rhombohedral Ag$_3$BiS$_3$ in R$\bar{3}$ by HSE06 => calculated smallest direct gap 1.96 eV
trigonal Pb$_3$Zn$_3$WSi$_2$O$_{12}$F$_2$ in P321 by HSE06 => V/N 14.6 Å3/atom